Calculated properties

Within HSE06, on the structure from r²SCAN+U, Li4FeSi2O7 (Cc) is found to have an optical dielectric constant of 2.74.
Ge$_{3}$AsP$_{2}$ (C2/m, monoclinic) was studied in r²SCAN+rVV10, where its heat of formation equals 0.0 eV atom⁻¹.
Within strained cells' levels (r²SCAN, without spin-orbit coupling), La$_{3}$Au$_{3}$Sb$_{4}$ (I-43d, cubic) is found to have a valence-band deformation potential of 1.1 eV.
Within r²SCAN, a (01-11)-oriented Sc$_{2}$O$_{2}$Se surface (P-3m1, trigonal) is found to have a surface formation energy of 0.6 J/m².
Within r²SCAN with the coupling to phonons, Pt7Cu (Fm-3m) is found to have a γ (r2SCAN) of 34.19 mJ/(mol K²).
Sc$_{4}$PtGe$_{3}$ (Pmm2, orthorhombic) was studied in r²SCAN, from the optical spectrum, where its plasma frequency of the Drude term equals 2.99 eV.
beta-SrNH was studied in the Bethe-Salpeter equation for an X-ray absorption spectrum (on r²SCAN's bands), where its Bethe–Salpeter N 1s photoabsorption cross section at the lowest-energy peak equals 2.30 Mb.
a (001)-oriented L10 FeNi surface was studied in r²SCAN, where its surface formation energy equals 2.6 J/m².